{"compound": "monoclinic InGaZnO₄", "space_group": "P2/m, no. 10", "system": "substitutional Cr on the Ga site, Ga and Zn ordered in rows, charge +1, spin 1, about Cs symmetry, nucleus: In with 6 O at 2.16 to 2.27 Å, 3.61 Å from the atom with the most spin", "method": "PBEsol on HSE06 geometries", "CQ(¹¹⁵In) [MHz]": 203, "atomic spin population (Voronoi partitioning) [electrons]": 0.004}
{"compound": "bixbyite In₂O₃", "system": "O vacancy, charge +1, spin 1/2, about C1 symmetry, nucleus: In with 5 O at 2.07 to 2.20 Å, 3.56 Å from the atom with the most spin", "method": "r2SCAN on HSE06 geometries", "remark": "probably depends on the cell's size", "CQ(¹¹⁵In) [MHz]": -101, "atomic spin population (Voronoi partitioning) [electrons]": 0.050}